Simulation summary

Q: What does HSE give for the Nb_Ga defect in monoclinic Ga2O3 (ground-state configuration in each charge state) (remark: not checked against measurements)?
A: The ΔE^f (q = +2, EF = Ev, hydrostatic, ΔV/V0 = -1.5%) is 101 meV, the ΔE^f (q = +2, EF = Ev, hydrostatic, ΔV/V0 = +1.5%) is -100 meV, the E_form(ε_biax = -2%) − E_form(ε_biax = 0), (001) plane, q = +2, EF = EV is 146 meV, the E_form(ε_biax = +2%) − E_form(ε_biax = 0), (001) plane, q = +2, EF = EV is 37 meV, the formation energy change ΔE_form at the VBM for defect charge +2 (uniaxial stress ∥ [100], -1% strain) is -7 meV and the formation energy change ΔE_form at the VBM for defect charge +2 (uniaxial stress ∥ [100], +1% strain) is 10 meV.

Q: What does HSE give for the V_N defect in orthorhombic Si2N2O (Cmc2_1, no. 36) (ground-state configuration in each charge state) (remark: the same atoms are lower as another defect; the supercell may bias an open shell's anisotropy; not checked against measurements)?
A: The change in defect formation energy at -1.5% volumetric strain under hydrostatic deformation, charge state 0 is -54 meV, the change in defect formation energy at +1.5% volumetric strain under hydrostatic deformation, charge state 0 is 48 meV, the change in defect formation energy at +2% biaxial strain in the (001) plane for charge state 0 is -135 meV, the change in defect formation energy at -1% strain under uniaxial stress along [100], charge state 0 is -11 meV and the change in defect formation energy at +1% strain under uniaxial stress along [100], charge state 0 is 1 meV.